Calculated properties

compound	symmetry	experimental value	theory	remark	formation enthalpy [eV atom⁻¹]
AgInSe2	P1	AgInSe2 (I-42d): formation enthalpy = -241.8 kJ/mol	OFR2	doubtful: it includes the strain energy of another functional's geometry	-0.4
Ge2 Pt1 S1 Se2	P3m1	-	WC	doubtful: it includes the strain energy of another functional's geometry	-0.2